DFT results

Formula  Space group  System  Method  Remark  Result  measured
ordered Li$_{0.5}$Na$_{0.5}$AgSe  P$\bar{3}$m1  -  PET-OMAD-S (machine-learned potential)  doubtful: the cell is unstable against strain in DFT  elastic stiffness coefficient c$_{11}$ 62.64 GPa; elastic stiffness coefficient c$_{12}$ 60.92 GPa; elastic stiffness coefficient c$_{13}$ 18.14 GPa; elastic stiffness coefficient c$_{33}$ 41.33 GPa; elastic stiffness coefficient c$_{44}$ 4.33 GPa  -
H$_2$InBr$_5$  P1  in the H$_2$GaBr$_5$ lattice  HSE06+D3(BJ)  -  calculated E$_g$ (direct) 3.986 eV  -
MoPd$_4$  R$\bar{3}$m  under biaxial strain of -1.5% in the (0001) plane  r2SCAN  without LO-TO splitting  top zone-centre optical mode 239 cm^-1  -
K$_2$NbAsO$_6$  Fm$\bar{3}$m  -  vdW-DF3-opt1  -  average electron effective mass 0.35 m0  -
Nb$_4$TiMo  P$\bar{3}$m1  -  r2SCAN  -  ab-plane electron-phonon resistivity at room temperature 34.41 μΩ·cm; phonon-limited resistivity along the c axis at room temperature 35.80 μΩ·cm; EPC constant λ 1.186; electronic mean free path at room temperature 2.133 nm  -
KSrRhF6  P312  +1.5% biaxial strain in the (11-20) plane, other dimensions held  PBEsol  without LO-TO splitting  top zone-centre optical mode 510 cm^-1  -
CdSnS$_3$  Pnma  -  r2SCAN  -  formation energy -0.49 eV/atom  -
Y$_6$Ge$_3$Se$_2$S  C2/m  under biaxial strain of +1.5% in the (001) plane  SevenNet-l3i5 (machine-learned potential)  -  cell volume per atom 25.3 A^3/atom  -
Li$_2$SrI$_4$  C2/m  -  r2SCAN  -  hole effective mass m$_h$* harmonically averaged over directions 0.983 m0  -
ordered Cd$_{0.75}$Hg$_{0.25}$Te  R3m  under 2 GPa  HSE06  -  calculated E$_g$ (direct) 1.050 eV  Cd0.75Hg0.25Te (alloy, F-43m): optical gap = 1.15 eV (film, electrodeposited as x = 0.72, annealed at 300 C with Hg loss, optical absorption)
Zr2V3Cr  R-3m  -  SCAN+rVV10  -  formation energy 0.05 eV/atom  -
Cs$_2$Ga$_2$As$_2$O  C2/m  shear strain of +2.25% between the [100] and [010] directions  PBEsol  -  softest optical mode frequency at q = 0 (negative if unstable) 50.17 cm^-1  -
KAgF$_2$  R$\bar{3}$m  -  r2SCAN  -  crystal density 3.647 g/cm^3; average nearest-neighbor distance ⟨d$_{NN}$⟩ 2.176 Å; a 3.745 Å; cell parameter along the c axis 20.80 Å; average nearest-neighbor distance at the 2-coordinate Ag site 2.037 Å  -
MoSbBi  I4/mmm  at 4 GPa  r2SCAN-L  doubtful  near-Fermi-level density of states (DOS, window half-width ≈ 0.2 eV) 0.568 states/eV per atom  -
Bi$_2$S$_2$Te  C2/m  +1.5% uniaxial deformation along [100]  r2SCAN+D3(BJ)  -  longest center-to-vertex distance in the S coordination polyhedron 2.766 Å; mean transverse strain ε$_{trans}$ -0.530 %  -
CN$_6$O  Pnma  under 4 GPa  rVV10  -  softest optical mode frequency at q = 0 (negative if unstable) 42.70 cm^-1  -